Q: What does r²SCAN+D3(BJ) give for Cr substituting for Mn in MnCoO4 (C2/m) (1 in 6)?
A: The a is 10.13 Å, the b lattice parameter is 2.833 Å, the cell parameter along the c axis is 4.873 Å, the average distance from the impurity site to the 6 nearest atoms is 1.905 Å and the lattice volume change on a per-atom basis is -0.146 %.

Q: What does DFT-PBEsol give for monoclinic Au5Ag4In6 (Cm)?
A: The a is 7.736 Å, the b lattice parameter is 4.455 Å and the cell parameter along the c axis is 19.25 Å.

Q: What does DFT (r2SCAN) give for an iron dopant on a silver site (FeAg) in tetragonal Ti2Ag (I4/mmm) (1 in 9)?
A: The a is 2.940 Å, the cell parameter along the c axis is 11.74 Å, the average distance from the impurity site to the 12 nearest atoms is 2.878 Å and the lattice volume change on a per-atom basis is -0.997 %.

Q: What does hybrid DFT (HSE06) give for S substituting for O (site 3 of 4) in La3AlO6 (Cmc21) (1 in 24)?
A: The a is 9.428 Å, the b lattice parameter is 11.87 Å, the cell parameter along the c axis is 5.668 Å, the mean dopant–nearest-neighbour distance is 2.219 Å and the lattice volume change on a per-atom basis is 2.497 %.